Simulation summary

Ba2SrNBi [P4/mmm, tetragonal]
functional: DFT (PBEsol)
lowest zone-center optical phonon frequency (negative if imaginary): -65.28 cm⁻¹

In3Al2P4Bi [R3m, rhombohedral]
functional: DFT (PBEsol)
bulk modulus B: 63 GPa

B5P3Sb2 [R3m, rhombohedral], biaxial ε_∥ = +1%, (0001) plane
functional: DFT (PBEsol)
lowest zone-center optical phonon frequency (negative if imaginary): 79.47 cm⁻¹

Mg3CdSe4 [Pmm2, orthorhombic]
functional: SG4
remark: without LO-TO splitting
highest phonon wavenumber at q = 0 (without LO–TO splitting): 306 cm⁻¹

Pt4Ti3 [I4/mmm, tetragonal]
functional: PET-OMat-S (machine-learned potential)
E_f: -0.83 eV atom⁻¹

Ir2Ti2Eu [I4/mmm, tetragonal]
functional: DFT (PBEsol)
near-Fermi-level density of states (DOS, window half-width ≈ 0.2 eV): 1.431 states/eV per atom
spin polarization near the Fermi level: 43.36 %
Hill-averaged shear modulus G_H: 30.94 GPa
isotropic Young's modulus in the Voigt–Reuss–Hill (VRH) scheme: 86.47 GPa
elastic constant C11: 163.8 GPa
elastic constant C12: 134.7 GPa

AlGa3NAs3 [Pm, monoclinic], biaxial ε_∥ = +0.5%, (001) plane
functional: optB86b-vdW
elastic strain energy: 0.464 meV per atom
average in-plane normal stress (+ tensile, − compressive): 0.836 GPa

In3AsSb2 [P3m1]
functional: PET-MAD-S 1.6 (machine-learned potential)
average volume per atom: 32.7 Å^3/atom